Calculated properties

DFT-r2SCAN predicts that strontium palladium phosphide (SrPdP) (I4$_1$md) (remark: without LO-TO splitting) has an ω$_{max}$(Γ) of 306 cm⁻¹.
HSE06+D3(BJ) gives Mo$_2$SeTe$_3$ (Pm) (uniaxial strain ∥ [100]: -1.5%) a mean atomic volume of 22.4 Å³/atom.
HSE12 gives magnesium titanium carbide (MgTi$_2$C) (R3m) a mean atomic volume of 15.2 Å³/atom.
HSE06+D3 gives gamma-indium monoselenide (R3m) (applied [1$\bar{1}$00]–[11$\bar{2}$0] shear of +2.25%) (remark: without LO-TO splitting) an ω$_{max}$(Γ) of 230 cm⁻¹. Experimentally, unstrained InSe (γ (3R), R3m) has a highest zone-centre phonon of 225 cm⁻¹ (single crystal, A1 nonpolar mode, Raman scattering).
DD-r2SCANH gives Au$_3$NbSe$_2$Te$_2$ (Cmm2) a theoretical minimum direct band gap of 1.990 eV.
DFT-r2SCAN predicts that magnesium aluminum gallium oxide (Mg$_2$AlGa$_3$O$_8$) (R$\bar{3}$m) (remark: without LO-TO splitting) has an ω$_{max}$(Γ) of 718 cm⁻¹.
r2SCAN+rVV10 gives PbZn$_3$S$_3$Te (P3m1) a theoretical bandgap energy of 0.36 eV.
DFT-PBEsol gives intermetallic BaAu$_2$Al$_3$ (P6/mmm) an intrinsic resistivity at 300 K of 16.4 uOhm cm.
LAK predicts that cesium indium bromide (CsInBr$_2$) (R$\bar{3}$m) (+2.25% (0001) biaxial strain) has a theoretical minimum direct band gap of 3.221 eV.
r2SCAN+D3(BJ) gives strontium scandium oxide (Sr$_3$Sc$_4$O$_9$) (R3) (remark: doubtful) a direction-averaged hole mass m$_h$ (harmonic mean) of 3.286 m0.
DFT (LDA) predicts that nickel disilicide (NiSi$_2$) (Fm$\bar{3}$m) has a D(E) averaged from about 0.2 eV below to about 0.2 eV above E$_F$ of 0.288 states/eV per atom and an average v$_F$ of 6.642 10⁵ m/s.
r2SCAN+D3(BJ) predicts that Sc$_2$BiSbSe$_4$Te$_2$ (Cm) (remark: doubtful) has an electron effective mass of 1.05 m0.